When transition state no. 3 for the aqueous cleavage of the Sc-O bond in the ScF2(H2O)-OSc(OH)2(H2O) cluster model of Sc2O3 by H2O2 (O-O bond not cleaved) (3 further explicit waters, etchant at 1 mol/L, a path on which the metal first binds the new group; at this point: H transfer) is calculated with B3LYP-D4/C-PCM, the Sc-O distance (bond to the leaving group) is 2.104 Å and the magnitude of the imaginary frequency is 563 cm-1.